Relaxed structures from a DFT study of the etch step *In + *AsH2 + HF(g) → *In-F + AsH3(g) (HF turning AsH2 into AsH3, with its F going to In; once the site has reacted with 2 HF) on bare In0.5Ga0.5As(110)

They can include metastable forms, forms that only their symmetry keeps from distorting, and reference structures, such as a clean host or a free molecule. Many lattices were held, and may come from another functional. Learned potentials proposed many of the starting structures, and made any amorphous part.

A slab (30 As, 1 F, 15 Ga, 1 H and 15 In atoms), relaxed in r2SCAN+rVV10 with the first 24 atoms held:
62
Lattice="10.1604 0 0 -0.0606 14.3474 0 0 0 22.5" pbc="T T F"
As 9.29 2.441 6
As 2.495 7.223 6.001
As 5.863 12.005 6.002
As 2.868 0.101 6.187
As 6.235 4.884 6.186
As 9.6 9.665 6.185
In 0.324 0.246 6.726
In 3.692 5.027 6.726
In 7.057 9.808 6.729
Ga 7.025 2.679 6.833
Ga 0.23 7.46 6.834
Ga 3.598 12.243 6.835
As 5.894 1.146 8.337
In 0.028 3.471 8.277
As 9.26 5.927 8.338
In 3.393 8.253 8.278
As 2.467 10.711 8.339
In 6.761 13.036 8.279
Ga 3.418 1.101 8.382
Ga 6.785 5.884 8.382
Ga -0.008 10.668 8.379
As 2.648 3.445 8.492
As 6.013 8.226 8.495
As 9.381 13.01 8.493
As 5.912 4.749 10.408
As 9.297 9.551 10.444
In 6.86 2.302 10.475
As 9.477 2.273 10.541
Ga 3.424 4.698 10.49
In 0.045 7.083 10.502
As 2.672 7.058 10.541
Ga 6.812 9.467 10.489
As 6.047 11.826 10.529
In 3.417 11.872 10.495
Ga 0.024 14.254 10.491
As 2.51 14.339 10.45
As 2.559 3.557 12.482
As 5.886 8.313 12.494
As 9.29 13.108 12.501
As 6.062 0.982 12.595
Ga 0.102 3.449 12.594
In 6.816 5.875 12.6
Ga 3.419 8.208 12.62
As 2.655 10.573 12.642
Ga 6.822 13 12.577
In 3.424 1.091 12.724
As 9.44 5.799 12.673
In 0.027 10.642 12.701
Ga 7.256 2.409 14.12
Ga 3.701 12.175 14.14
Ga 0.32 7.421 14.173
In 7.026 9.84 14.25
In 0.346 0.259 14.292
As 5.88 4.384 14.597
In 3.189 4.902 14.632
As 9.53 2.619 14.84
As 2.659 7.44 14.831
As 6.048 12.184 14.781
As 9.489 9.471 14.985
As 2.753 14.228 15.007
H 6.643 5.04 15.727
F 2.44 3.699 16.033

A slab (30 As, 2 F, 15 Ga, 2 H and 15 In atoms), relaxed in r2SCAN+rVV10 with the first 24 atoms held:
64
Lattice="10.1604 0 0 -0.0606 14.3474 0 0 0 22.5" pbc="T T F"
As 9.29 2.441 6
As 2.495 7.223 6.001
As 5.863 12.005 6.002
As 2.868 0.101 6.187
As 6.235 4.884 6.186
As 9.6 9.665 6.185
In 0.324 0.246 6.726
In 3.692 5.027 6.726
In 7.057 9.808 6.729
Ga 7.025 2.679 6.833
Ga 0.23 7.46 6.834
Ga 3.598 12.243 6.835
As 5.894 1.146 8.337
In 0.028 3.471 8.277
As 9.26 5.927 8.338
In 3.393 8.253 8.278
As 2.467 10.711 8.339
In 6.761 13.036 8.279
Ga 3.418 1.101 8.382
Ga 6.785 5.884 8.382
Ga -0.008 10.668 8.379
As 2.648 3.445 8.492
As 6.013 8.226 8.495
As 9.381 13.01 8.493
As 5.881 4.706 10.346
As 9.297 9.552 10.448
As 2.488 14.313 10.429
In 6.866 2.27 10.494
Ga 3.386 4.679 10.523
In 0.088 7.098 10.49
As 2.702 7.054 10.542
Ga 6.806 9.481 10.493
As 6.046 11.84 10.544
In 3.419 11.854 10.503
Ga 0.006 14.257 10.499
As 9.481 2.284 10.553
In 7.001 5.979 12.293
As 2.546 3.53 12.528
As 5.898 8.32 12.527
As 9.27 13.121 12.518
As 6.03 1.011 12.606
Ga 3.427 8.167 12.643
Ga 6.797 13.034 12.604
In 3.407 1.055 12.68
Ga 0.068 3.407 12.661
As 9.547 5.814 12.687
As 2.66 10.546 12.654
In 0.032 10.661 12.697
F 6.625 4.289 13.596
Ga 0.39 7.428 14.228
Ga 3.678 12.175 14.151
In 0.267 0.315 14.324
Ga 7.03 2.475 14.291
In 7.064 9.852 14.28
In 3.116 4.756 14.777
As 6.029 12.182 14.799
As 9.395 2.65 14.881
As 2.742 7.361 14.862
As 9.536 9.487 14.999
As 2.701 14.237 14.981
As 5.228 3.318 15.825
F 1.81 3.878 16.018
H 6.009 4.231 16.737
H 4.706 2.386 16.886

A slab (30 As, 2 F, 15 Ga, 2 H and 15 In atoms), relaxed in r2SCAN+rVV10 with the first 24 atoms held:
64
Lattice="10.1604 0 0 -0.0606 14.3474 0 0 0 22.5" pbc="T T F"
As 9.29 2.441 6
As 2.495 7.223 6.001
As 5.863 12.005 6.002
As 2.868 0.101 6.187
As 6.235 4.884 6.186
As 9.6 9.665 6.185
In 0.324 0.246 6.726
In 3.692 5.027 6.726
In 7.057 9.808 6.729
Ga 7.025 2.679 6.833
Ga 0.23 7.46 6.834
Ga 3.598 12.243 6.835
As 5.894 1.146 8.337
In 0.028 3.471 8.277
As 9.26 5.927 8.338
In 3.393 8.253 8.278
As 2.467 10.711 8.339
In 6.761 13.036 8.279
Ga 3.418 1.101 8.382
Ga 6.785 5.884 8.382
Ga -0.008 10.668 8.379
As 2.648 3.445 8.492
As 6.013 8.226 8.495
As 9.381 13.01 8.493
As 5.881 4.722 10.408
As 9.314 9.548 10.448
As 2.587 0.04 10.484
As 9.474 2.235 10.52
In 6.861 2.285 10.485
Ga 3.389 4.691 10.528
As 2.658 7.048 10.514
In 0.033 7.078 10.494
Ga 6.838 9.483 10.47
As 6.033 11.825 10.517
In 3.4 11.909 10.486
Ga 0.039 14.22 10.498
Ga 0.074 3.428 12.548
In 6.846 5.969 12.485
Ga 3.426 8.236 12.536
As 5.882 8.369 12.456
As 9.287 13.009 12.472
As 6.081 0.949 12.613
As 2.54 3.602 12.589
As 9.449 5.795 12.631
As 2.636 10.583 12.603
Ga 6.817 12.951 12.58
In 3.434 1.12 12.804
In 0.006 10.532 12.777
Ga 7.426 2.234 14.119
Ga 3.728 12.116 14.129
In 0.403 0.114 14.228
In 7.03 9.79 14.3
Ga 0.302 7.245 14.399
As 6.311 4.362 14.618
As 9.667 2.481 14.809
In 2.554 5.13 14.761
As 2.723 7.671 14.761
As 6.061 12.146 14.786
As 2.776 14.149 15.028
As 9.458 9.376 15.07
H 4.975 4.097 15.29
F 0.486 5.655 15.527
H 7.086 4.906 15.787
F 3.229 3.836 16.123

A slab (30 As, 2 F, 15 Ga, 2 H and 15 In atoms), relaxed in r2SCAN+rVV10 with the first 24 atoms held:
64
Lattice="10.1604 0 0 -0.0606 14.3474 0 0 0 25" pbc="T T F"
As 9.29 2.441 6
As 2.495 7.223 6.001
As 5.863 12.005 6.002
As 2.868 0.101 6.187
As 6.235 4.884 6.186
As 9.6 9.665 6.185
In 0.324 0.246 6.726
In 3.692 5.027 6.726
In 7.057 9.808 6.729
Ga 7.025 2.679 6.833
Ga 0.23 7.46 6.834
Ga 3.598 12.243 6.835
As 5.894 1.146 8.337
In 0.028 3.471 8.277
As 9.26 5.927 8.338
In 3.393 8.253 8.278
As 2.467 10.711 8.339
In 6.761 13.036 8.279
Ga 3.418 1.101 8.382
Ga 6.785 5.884 8.382
Ga -0.008 10.668 8.379
As 2.648 3.445 8.492
As 6.013 8.226 8.495
As 9.381 13.01 8.493
As 5.88 4.704 10.342
As 2.491 14.31 10.43
In 6.868 2.268 10.495
Ga 3.386 4.681 10.518
In 0.088 7.101 10.486
As 2.702 7.056 10.541
Ga 6.807 9.48 10.496
As 9.298 9.556 10.451
In 3.416 11.85 10.506
As 6.046 11.839 10.543
Ga 0.008 14.254 10.5
As 9.481 2.28 10.552
In 6.999 5.981 12.287
As 2.546 3.529 12.52
As 5.892 8.318 12.529
As 9.271 13.12 12.518
As 6.032 1.008 12.605
Ga 3.424 8.168 12.646
Ga 6.797 13.031 12.601
In 3.409 1.057 12.678
Ga 0.068 3.402 12.658
As 9.543 5.809 12.678
As 2.66 10.547 12.659
In 0.033 10.66 12.704
F 6.624 4.291 13.585
Ga 0.385 7.429 14.207
Ga 3.678 12.177 14.156
In 0.266 0.317 14.324
Ga 7.031 2.478 14.286
In 7.058 9.85 14.278
In 3.109 4.759 14.767
As 6.029 12.182 14.799
As 9.396 2.655 14.88
As 2.732 7.361 14.862
As 9.531 9.481 14.999
As 2.702 14.239 14.982
As 5.229 3.33 15.813
F 1.805 3.862 15.993
H 6.009 4.242 16.727
H 4.708 2.395 16.871

A slab (30 As, 3 F, 15 Ga, 3 H and 15 In atoms), relaxed in r2SCAN+rVV10 with the first 24 atoms held:
66
Lattice="10.1604 0 0 -0.0606 14.3474 0 0 0 25" pbc="T T F"
As 9.29 2.441 6
As 2.495 7.223 6.001
As 5.863 12.005 6.002
As 2.868 0.101 6.187
As 6.235 4.884 6.186
As 9.6 9.665 6.185
In 0.324 0.246 6.726
In 3.692 5.027 6.726
In 7.057 9.808 6.729
Ga 7.025 2.679 6.833
Ga 0.23 7.46 6.834
Ga 3.598 12.243 6.835
As 5.894 1.146 8.337
In 0.028 3.471 8.277
As 9.26 5.927 8.338
In 3.393 8.253 8.278
As 2.467 10.711 8.339
In 6.761 13.036 8.279
Ga 3.418 1.101 8.382
Ga 6.785 5.884 8.382
Ga -0.008 10.668 8.379
As 2.648 3.445 8.492
As 6.013 8.226 8.495
As 9.381 13.01 8.493
As 5.898 4.705 10.354
As 9.273 9.551 10.449
As 2.573 0.014 10.465
In 6.871 2.266 10.496
As 9.492 2.281 10.534
Ga 3.421 4.703 10.49
In 0.043 7.096 10.498
As 2.664 7.055 10.534
Ga 6.782 9.441 10.517
As 6.044 11.815 10.541
In 3.416 11.894 10.487
Ga 0.026 14.257 10.496
In 6.934 5.857 12.424
As 2.633 3.558 12.504
As 5.849 8.247 12.541
As 9.271 13.122 12.504
As 6.109 1.01 12.622
Ga 0.153 3.404 12.598
Ga 3.37 8.21 12.611
As 2.631 10.576 12.617
Ga 6.796 13.022 12.587
In 3.49 1.071 12.749
As 9.504 5.793 12.687
In 0 10.665 12.695
F 6.565 4.131 13.7
Ga 3.671 12.167 14.124
Ga 0.232 7.506 14.176
In 0.328 0.286 14.288
In 6.963 9.846 14.254
Ga 7.175 2.361 14.379
In 2.919 5.017 14.648
As 9.556 2.646 14.796
As 2.555 7.544 14.844
As 6.006 12.186 14.783
As 9.421 9.534 14.995
As 2.722 14.204 15.002
F 4.952 5.305 15.746
F 2.668 3.603 16.017
H 5.226 4.447 16.171
H 4.992 1.364 16.412
As 5.911 2.554 16.448
H 6.926 2.002 17.414

A slab (30 As, 3 F, 15 Ga, 3 H and 15 In atoms), relaxed in r2SCAN+rVV10 with the first 24 atoms held:
66
Lattice="10.1604 0 0 -0.0606 14.3474 0 0 0 25" pbc="T T F"
As 9.29 2.441 6
As 2.495 7.223 6.001
As 5.863 12.005 6.002
As 2.868 0.101 6.187
As 6.235 4.884 6.186
As 9.6 9.665 6.185
In 0.324 0.246 6.726
In 3.692 5.027 6.726
In 7.057 9.808 6.729
Ga 7.025 2.679 6.833
Ga 0.23 7.46 6.834
Ga 3.598 12.243 6.835
As 5.894 1.146 8.337
In 0.028 3.471 8.277
As 9.26 5.927 8.338
In 3.393 8.253 8.278
As 2.467 10.711 8.339
In 6.761 13.036 8.279
Ga 3.418 1.101 8.382
Ga 6.785 5.884 8.382
Ga -0.008 10.668 8.379
As 2.648 3.445 8.492
As 6.013 8.226 8.495
As 9.381 13.01 8.493
As 5.903 4.738 10.396
As 9.292 9.529 10.434
As 2.576 0.015 10.467
In 6.868 2.301 10.482
Ga 3.427 4.703 10.484
In 0.026 7.053 10.534
As 2.658 7.058 10.55
Ga 6.808 9.474 10.474
As 6.038 11.81 10.501
In 3.411 11.894 10.482
Ga 0.028 14.266 10.487
As 9.493 2.29 10.561
As 5.894 8.33 12.442
As 6.096 0.899 12.537
As 2.616 3.567 12.511
As 9.282 13.07 12.466
Ga 0.143 3.436 12.634
In 6.802 5.861 12.581
Ga 3.429 8.232 12.615
As 2.645 10.578 12.613
Ga 6.811 12.938 12.552
In 3.479 1.088 12.747
As 9.425 5.782 12.737
In 0.018 10.619 12.683
F 6.823 3.819 13.539
Ga 3.728 12.129 14.116
Ga 7.359 2.146 14.17
F 5.382 5.792 14.181
Ga 0.286 7.454 14.185
In 7.01 9.813 14.229
In 0.385 0.157 14.254
In 3.384 5.104 14.476
As 9.632 2.506 14.837
As 2.604 7.527 14.843
As 6.057 12.158 14.779
As 9.464 9.498 14.989
As 2.767 14.16 14.993
F 3.971 3.764 15.855
As 6.076 2.018 16.392
H 4.697 1.45 16.517
H 6.833 1.062 17.279
H 6.04 3.209 17.294

A slab (30 As, 3 F, 15 Ga, 3 H and 15 In atoms), relaxed in r2SCAN+rVV10 with the first 24 atoms held:
66
Lattice="10.1604 0 0 -0.0606 14.3474 0 0 0 25" pbc="T T F"
As 9.29 2.441 6
As 2.495 7.223 6.001
As 5.863 12.005 6.002
As 2.868 0.101 6.187
As 6.235 4.884 6.186
As 9.6 9.665 6.185
In 0.324 0.246 6.726
In 3.692 5.027 6.726
In 7.057 9.808 6.729
Ga 7.025 2.679 6.833
Ga 0.23 7.46 6.834
Ga 3.598 12.243 6.835
As 5.894 1.146 8.337
In 0.028 3.471 8.277
As 9.26 5.927 8.338
In 3.393 8.253 8.278
As 2.467 10.711 8.339
In 6.761 13.036 8.279
Ga 3.418 1.101 8.382
Ga 6.785 5.884 8.382
Ga -0.008 10.668 8.379
As 2.648 3.445 8.492
As 6.013 8.226 8.495
As 9.381 13.01 8.493
As 5.883 4.704 10.345
As 9.3 9.55 10.449
As 2.489 14.311 10.428
In 6.869 2.268 10.496
Ga 3.387 4.68 10.524
In 0.09 7.095 10.489
As 2.705 7.056 10.542
Ga 6.809 9.481 10.498
As 6.046 11.841 10.544
In 3.419 11.851 10.504
Ga 0.006 14.255 10.501
As 9.483 2.283 10.55
In 7.007 5.983 12.287
As 2.546 3.518 12.528
As 5.898 8.32 12.532
As 9.266 13.107 12.512
As 6.038 1.011 12.61
Ga 3.425 8.175 12.642
Ga 6.791 13.029 12.607
In 3.413 1.041 12.681
Ga 0.067 3.407 12.658
As 9.55 5.813 12.687
As 2.663 10.552 12.658
In 0.035 10.65 12.703
F 6.627 4.294 13.587
Ga 0.402 7.423 14.23
Ga 3.684 12.167 14.172
In 0.265 0.299 14.312
Ga 7.031 2.483 14.297
In 7.07 9.842 14.287
In 3.192 4.774 14.738
As 6.038 12.175 14.807
As 9.401 2.638 14.871
As 2.756 7.363 14.862
As 9.545 9.48 15.006
As 2.698 14.232 14.985
As 5.246 3.319 15.831
F 1.822 3.969 16.047
H 5.984 4.234 16.769
H 4.691 2.37 16.854
H 2.532 4.29 17.34
F 3.201 4.581 17.965

A slab (30 As, 3 F, 15 Ga, 3 H and 15 In atoms), relaxed in r2SCAN+rVV10 with the first 24 atoms held:
66
Lattice="10.1604 0 0 -0.0606 14.3474 0 0 0 25" pbc="T T F"
As 9.29 2.441 6
As 2.495 7.223 6.001
As 5.863 12.005 6.002
As 2.868 0.101 6.187
As 6.235 4.884 6.186
As 9.6 9.665 6.185
In 0.324 0.246 6.726
In 3.692 5.027 6.726
In 7.057 9.808 6.729
Ga 7.025 2.679 6.833
Ga 0.23 7.46 6.834
Ga 3.598 12.243 6.835
As 5.894 1.146 8.337
In 0.028 3.471 8.277
As 9.26 5.927 8.338
In 3.393 8.253 8.278
As 2.467 10.711 8.339
In 6.761 13.036 8.279
Ga 3.418 1.101 8.382
Ga 6.785 5.884 8.382
Ga -0.008 10.668 8.379
As 2.648 3.445 8.492
As 6.013 8.226 8.495
As 9.381 13.01 8.493
As 5.935 4.752 10.43
As 9.283 9.547 10.441
As 2.566 0.018 10.467
In 6.839 2.282 10.512
As 9.468 2.27 10.524
Ga 3.462 4.698 10.477
As 2.656 7.043 10.53
In 0.03 7.086 10.499
Ga 6.794 9.469 10.479
As 6.038 11.816 10.521
In 3.413 11.902 10.479
Ga 0.015 14.251 10.499
As 2.588 3.445 12.451
Ga 3.416 8.259 12.55
As 5.879 8.287 12.457
As 9.265 13.088 12.492
As 6.161 0.958 12.625
Ga 0.088 3.372 12.604
In 6.93 5.877 12.619
As 2.634 10.594 12.616
Ga 6.79 12.976 12.579
As 9.516 5.779 12.689
In 0.005 10.642 12.695
In 3.557 0.981 12.765
F 6.593 3.932 13.569
Ga 0.248 7.493 14.161
In 6.963 9.801 14.246
Ga 3.701 12.131 14.166
In 0.337 0.236 14.269
In 3.059 5.158 14.276
Ga 7.141 2.293 14.475
As 9.562 2.589 14.801
As 2.593 7.584 14.814
As 6.036 12.148 14.8
F 6.46 6.212 14.888
As 9.429 9.508 14.992
As 2.726 14.168 15.023
H 5.729 5.555 15.214
F 4.728 4.792 15.491
As 5.782 2.087 16.476
H 6.649 0.902 16.898
H 6.69 3.062 17.217

A slab (30 As, 3 F, 15 Ga, 3 H and 15 In atoms), relaxed in r2SCAN+rVV10 with the first 24 atoms held:
66
Lattice="10.1604 0 0 -0.0606 14.3474 0 0 0 25" pbc="T T F"
As 9.29 2.441 6
As 2.495 7.223 6.001
As 5.863 12.005 6.002
As 2.868 0.101 6.187
As 6.235 4.884 6.186
As 9.6 9.665 6.185
In 0.324 0.246 6.726
In 3.692 5.027 6.726
In 7.057 9.808 6.729
Ga 7.025 2.679 6.833
Ga 0.23 7.46 6.834
Ga 3.598 12.243 6.835
As 5.894 1.146 8.337
In 0.028 3.471 8.277
As 9.26 5.927 8.338
In 3.393 8.253 8.278
As 2.467 10.711 8.339
In 6.761 13.036 8.279
Ga 3.418 1.101 8.382
Ga 6.785 5.884 8.382
Ga -0.008 10.668 8.379
As 2.648 3.445 8.492
As 6.013 8.226 8.495
As 9.381 13.01 8.493
As 5.937 4.755 10.431
As 9.281 9.552 10.441
As 2.569 0.019 10.47
In 6.828 2.281 10.519
As 9.457 2.263 10.513
Ga 3.466 4.704 10.47
As 2.654 7.044 10.53
In 0.028 7.09 10.5
Ga 6.793 9.473 10.479
As 6.037 11.823 10.526
In 3.413 11.9 10.48
Ga 0.018 14.25 10.496
As 2.584 3.445 12.43
As 5.878 8.293 12.455
As 9.263 13.089 12.488
Ga 0.093 3.368 12.577
In 6.923 5.884 12.623
Ga 3.416 8.254 12.553
As 2.632 10.589 12.616
Ga 6.789 12.989 12.584
As 6.162 0.974 12.65
As 9.51 5.776 12.685
In 0.002 10.644 12.697
In 3.556 0.987 12.77
F 6.617 3.929 13.563
Ga 3.707 12.134 14.149
Ga 0.246 7.49 14.154
In 6.963 9.804 14.245
In 0.336 0.235 14.263
In 3.024 5.147 14.27
Ga 7.172 2.309 14.49
As 9.599 2.598 14.783
As 2.589 7.576 14.817
As 6.037 12.15 14.8
F 6.364 6.188 14.874
As 9.428 9.504 14.991
As 2.718 14.158 15.016
H 5.667 5.495 15.2
F 4.686 4.695 15.461
H 4.79 1.766 16.077
As 6.113 2.235 16.666
H 6.597 0.791 16.791

A slab (29 As, 3 F, 15 Ga and 15 In atoms), relaxed in r2SCAN+rVV10 with the first 24 atoms held:
62
Lattice="10.1604 0 0 -0.0606 14.3474 0 0 0 25" pbc="T T F"
As 9.29 2.441 6
As 2.495 7.223 6.001
As 5.863 12.005 6.002
As 2.868 0.101 6.187
As 6.235 4.884 6.186
As 9.6 9.665 6.185
In 0.324 0.246 6.726
In 3.692 5.027 6.726
In 7.057 9.808 6.729
Ga 7.025 2.679 6.833
Ga 0.23 7.46 6.834
Ga 3.598 12.243 6.835
As 5.894 1.146 8.337
In 0.028 3.471 8.277
As 9.26 5.927 8.338
In 3.393 8.253 8.278
As 2.467 10.711 8.339
In 6.761 13.036 8.279
Ga 3.418 1.101 8.382
Ga 6.785 5.884 8.382
Ga -0.008 10.668 8.379
As 2.648 3.445 8.492
As 6.013 8.226 8.495
As 9.381 13.01 8.493
As 5.889 4.717 10.379
As 9.295 9.538 10.446
As 2.586 0.018 10.474
In 6.891 2.291 10.474
As 9.5 2.262 10.535
Ga 3.399 4.687 10.496
In 0.011 7.054 10.539
As 2.646 7.052 10.538
Ga 6.811 9.491 10.477
As 6.037 11.835 10.516
In 3.41 11.897 10.486
Ga 0.042 14.241 10.496
As 2.564 3.557 12.501
In 6.807 5.979 12.455
As 5.856 8.38 12.476
As 9.271 13.099 12.497
As 6.075 1.002 12.568
Ga 0.098 3.389 12.614
Ga 3.385 8.246 12.591
As 2.645 10.605 12.63
Ga 6.788 12.997 12.572
As 9.404 5.746 12.735
In 0.019 10.641 12.698
In 3.452 1.097 12.781
F 5.584 5.073 13.947
Ga 0.324 7.407 14.183
Ga 3.722 12.164 14.16
In 0.394 0.187 14.3
In 7.042 9.849 14.255
Ga 7.374 1.751 14.453
In 3.454 5.024 14.468
As 9.58 2.564 14.841
As 2.674 7.467 14.808
As 6.069 12.187 14.796
As 9.5 9.46 14.985
As 2.785 14.212 15.051
F 6.552 1.249 15.932
F 3.691 3.749 15.95

A slab (29 As, 3 F, 15 Ga and 15 In atoms), relaxed in r2SCAN+rVV10 with the first 24 atoms held:
62
Lattice="10.1604 0 0 -0.0606 14.3474 0 0 0 25" pbc="T T F"
As 9.29 2.441 6
As 2.495 7.223 6.001
As 5.863 12.005 6.002
As 2.868 0.101 6.187
As 6.235 4.884 6.186
As 9.6 9.665 6.185
In 0.324 0.246 6.726
In 3.692 5.027 6.726
In 7.057 9.808 6.729
Ga 7.025 2.679 6.833
Ga 0.23 7.46 6.834
Ga 3.598 12.243 6.835
As 5.894 1.146 8.337
In 0.028 3.471 8.277
As 9.26 5.927 8.338
In 3.393 8.253 8.278
As 2.467 10.711 8.339
In 6.761 13.036 8.279
Ga 3.418 1.101 8.382
Ga 6.785 5.884 8.382
Ga -0.008 10.668 8.379
As 2.648 3.445 8.492
As 6.013 8.226 8.495
As 9.381 13.01 8.493
As 5.901 4.739 10.397
As 9.298 9.527 10.435
As 2.59 0.023 10.478
In 6.87 2.306 10.462
Ga 3.424 4.704 10.485
In 0.027 7.05 10.536
As 2.658 7.058 10.546
Ga 6.815 9.465 10.477
As 6.04 11.799 10.495
In 3.411 11.894 10.485
Ga 0.04 14.263 10.49
As 9.502 2.291 10.569
As 5.896 8.318 12.445
As 6.076 0.862 12.513
As 2.642 3.604 12.536
As 9.293 13.068 12.47
Ga 0.184 3.46 12.628
In 6.799 5.854 12.589
Ga 3.431 8.229 12.612
As 2.654 10.579 12.615
Ga 6.822 12.9 12.555
As 9.428 5.786 12.743
In 0.026 10.612 12.689
In 3.452 1.118 12.78
F 6.88 3.781 13.5
Ga 7.58 2.104 13.865
Ga 3.747 12.131 14.117
F 5.388 5.715 14.185
Ga 0.302 7.457 14.189
In 7.016 9.795 14.234
In 0.434 0.115 14.271
In 3.373 5.11 14.565
As 2.618 7.551 14.842
As 6.075 12.142 14.781
As 9.677 2.487 14.851
As 9.47 9.494 14.993
As 2.815 14.169 15.023
F 3.717 3.749 15.957
